Simulation summary

## free-standing (-111) slab of monoclinic (P21/c) ZrO₂ with 5 cation layers, HF adsorbed on both faces, 1 per 44 Å² on each
r2SCAN+rVV10 results
remark: not checked against measurements; sensitive to the arrangement of H
size of the vacuum-level shift from one face to the other: 0.00 eV
ionisation energy change ΔIE from the bare film (bulk band-edge reference, two-face average): -0.41 eV

## a free-standing (001) film of 6 cation layers cut from θ (C2/m) Al2O3, indexed on a 11.8 × 2.9 × 5.6 Å cell, 2×1 cell, with 3 HF taken up on each face per 34 Å² cell
r2SCAN on r2SCAN+rVV10 geometries results
remark: not checked against measurements; some molecules are loosely bound and turn easily; sensitive to the arrangement of H
size of the vacuum-level shift from one face to the other: 0.01 eV

## a free-standing (110) film of 8 cation layers cut from tetragonal (P42/nmc) HfO2, indexed on a 3.6 × 3.6 × 5.2 Å cell, with 2 H2O taken up on each face per 26 Å² cell
HSE06 on r2SCAN+rVV10 geometries results
remark: not checked against measurements; it may have no barrier to the lower form; sensitive to the arrangement of H; only metastable
size of the vacuum-level shift from one face to the other: 0.01 eV
ionisation energy change ΔIE from the bare film (bulk band-edge reference, two-face average): -2.29 eV

## unsupported (010) nanosheet comprising 2 cationic layers of orthorhombic Pca21-Hf₀.₅Zr₀.₅O₂, [001] polar axis, Hf and Zr on alternating atomic planes, H₂O adsorbed on both surfaces at 2 per 27 Å² each
r2SCAN on r2SCAN+rVV10 geometries results
remark: not checked against measurements; sensitive to the arrangement of H
size of the vacuum-level shift from one face to the other: 0.00 eV